First-principles data

When Te_{P}-V_{Ga} in cubic GaP (charge +1, spin 3/2, about C3v symmetry, nucleus: P with 4 Ga at 2.35 to 2.38 Å, 6.68 Å from the atom with the most spin, mean of 3 alike) is calculated with r2SCAN on HSE06 geometries (remark: the ground state is unsure; the isotropic part lacks core polarization), the isotropic ³¹P hyperfine coupling a is 6.34 MHz and the axial ³¹P hyperfine coupling b (A∥ = a + 2b) is 1.79 MHz.